First-principles data

| Formula | Symmetry | Case | Functional | Remark | Result |
|---|---|---|---|---|---|
| sigma-nickel pyrophosphate | P21/c | neutral vacancy on the Ni sublattice (V_Ni), cell size N_atoms = 44 | DFT-HSE06 | not the ground state; doubtful | computed maximum gap around the Fermi energy 1.516 eV |
| Sc2Ni2BiSb | R3m | - | LAK | - | computed maximum gap around the Fermi energy 0.398 eV; computed highest occupied to lowest unoccupied eigenvalue gap 0.398 eV |
| ordered In0.4Al0.6N | R3m | - | DFT-r2SCAN | - | computed maximum gap around the Fermi energy 1.382 eV; computed highest occupied to lowest unoccupied eigenvalue gap 1.382 eV |
| SnPb3Se4 | Pmn21 | - | WC | - | computed maximum gap around the Fermi energy 0.409 eV; computed highest occupied to lowest unoccupied eigenvalue gap 0.409 eV |
| Ti2ScYO7 | C2 | N-on-O substitution (N_O) (site 3 of 4), x_N = 14.3% | revPBE0 | doubtful | computed maximum gap around the Fermi energy 2.835 eV |
| Ba5Sb4 | P21/c | Bi-on-Sb substitution (Bi_Sb) (7-fold site), 1 out of 16 | TASK | - | computed maximum gap around the Fermi energy 0.972 eV; computed highest occupied to lowest unoccupied eigenvalue gap 0.972 eV |
| ZnLiFrPo2 | I-4m2 | - | DFT-HSE06 | - | computed maximum gap around the Fermi energy 1.262 eV; computed highest occupied to lowest unoccupied eigenvalue gap 1.262 eV |
| PdSiS3 | C2/m | Au-on-Pd substitution (Au_Pd), 1 out of 6 | r2SCANh | - | computed maximum gap around the Fermi energy 0.887 eV; computed highest occupied to lowest unoccupied eigenvalue gap 0.747 eV; M_tot per cell 1 μ_B; largest local spin magnetic moment μ_spin 0.335 μ_B |